First-principles data

At the PBEsol level, Pb2HfTiO6 [I4/m] (remark: doubtful) shows a reciprocal of the direction-averaged inverse hole effective mass of 0.666 m_0. According to RPBE, anatase titania [I41/amd] (-0.5% (110) biaxial strain) (remark: doubtful) has a reciprocal of the direction-averaged inverse hole effective mass of 1.491 m_0. As measured, unstrained TiO2 (anatase, I41/amd) has a hole mass of 0.8 m_e.